Simulation summary

Within HISS, the (10-10) surface of EuCdSn (P63mc) (8.5 Å film) is found to have a calculated bandgap energy of 0.00 eV.

Within HISS, a (110)-oriented surface of Mo4Cr (I4/m, #87) (14.6 Å slab) is found to have a calculated bandgap energy of 0.00 eV.

Within r²SCAN+D4, a (010)-oriented surface of SrCaO4 (C2/m, #12) (9.5 Å slab) is found to have a calculated bandgap energy of 2.74 eV.

Within r²SCAN+D3(BJ)+SOC, La2AgGa10 (C2/m, #12) is found to have a calculated bandgap energy of 0.00 eV.

A (11-20)-oriented surface of SrMgZn (P-6m2, #187) (12.0 Å slab) was studied in HSE06, where its calculated bandgap energy equals 0.00 eV.

Sr2YS3 (P-3m1) was studied in optB88-vdW, where its calculated bandgap energy equals 0.00 eV.

Within r2SCAN, In3Al2PSb4 (Cm) is found to have a calculated bandgap energy of 0.56 eV.

HgZnS2 (Cm) was studied in GAM, where its calculated bandgap energy equals 1.01 eV.

Within HISS, a 2D slab of PdN2O6 (P2_1/c, #14) (1 layer thick) is found to have a calculated bandgap energy of 4.83 eV.

A (010)-oriented surface of BaAuSbTe3 (P2_1/m, #11) (8.9 Å slab) was studied in HSE06, where its calculated bandgap energy equals 1.31 eV.

Within HSE06, a (100)-oriented surface of CaRuRhC2 (I-4m2, #119) (3.7 Å slab) is found to have a calculated bandgap energy of 0.00 eV.

A (11-20)-oriented surface of YScAl2N4 (R3m, #160) (6.2 Å slab) was studied in HSE06, where its calculated bandgap energy equals 2.51 eV.

La2Cu3Pd3Ni4 (Cmmm, #65) was studied in PBEsol, where its calculated bandgap energy equals 0.00 eV.

Within r²SCAN+rVV10, YScZnIn (F-43m, #216) is found to have a calculated bandgap energy of 0.00 eV.

Within r2SCAN, In2ScAg2Pd (I4/mmm, #139) is found to have a calculated bandgap energy of 0.00 eV.

A (11-20)-oriented surface of LuPtP (P-6m2, #187) (10.1 Å slab) was studied in HSE12s+SOC, where its calculated bandgap energy equals 0.00 eV.